Compound & Space group & System & Theory & Remark & Result & measured \\
\hline
cubic BaPtAs (210) surface & P2₁3 & - & r2SCAN meta-GGA & - & γ_surf 0.63 J/m^2 & - \\
Pd3Zn & I4/mmm & (112) surface & RPBE & - & Ead of C using RPBE 2.442 eV; *CH₃ adsorption energy ΔE from RPBE 1.00 eV; RPBE adsorption energy of C relative to that of CH₃ 1.44 eV & - \\
SrNi2Ge & P63/mmc & (10-13) surface, no spin & DFT (PBEsol) & - & γ_surf 1.22 J/m^2 & - \\
monoclinic Li₄Sn₃Se₈ & C2/m & - & r2SCAN meta-GGA & - & net spin moment 0.00 μB per atom & - \\
C2HN7O6 & P21/c & (12-1) surface & r2SCAN+rVV10 & - & γ_surf 0.17 J/m^2 & - \\
cubic Al₄SbAs₃ & P-43m & - & HSEsol & - & calculated min. direct gap 1.30 eV; calculated SOC-corrected band gap 1.15 eV; crystal density 3.93 g/cm3; energy relative to competing phases 29 meV per atom & - \\
8-MnP₄ & - & - & HSE06 hybrid DFT & - & calculated Eg 1.65 eV & band gap 0.28 eV (monoclinic 8-layer (8L), single crystal, thermal gap, twice the resistivity activation energy, resistivity vs temperature) \\
hexagonal Al₅C₃N & P6₃mc & - & r2SCAN meta-GGA & - & crystal density 3.02 g/cm3; energy relative to competing phases 55 meV per atom; atomization energy per atom 5.54 eV atom⁻¹ & density 3.039 g/cm³ (X-ray density, X-ray diffraction) \\
orthorhombic BaYAgSe₃ & Cmcm & - & DD-RSH-CAM with spin-orbit coupling & - & calculated bandgap difference (lowest direct − fundamental, DD-RSH-CAM) 0.34 eV & - \\
monoclinic BiGa₇Se₂₀ (001) surface & Cm & - & r2SCAN+rVV10 & perhaps lowered by a distortion & γ_surf 0.21 J/m^2 & - \\
tetragonal NbAs (107) surface & I4₁md & - & r2SCAN meta-GGA & - & γ_surf 2.04 J/m^2 & - \\
orthorhombic ScTi₂Sn & Cmcm & - & r2SCAN+rVV10 & - & heat of formation -0.46 eV atom⁻¹ & - \\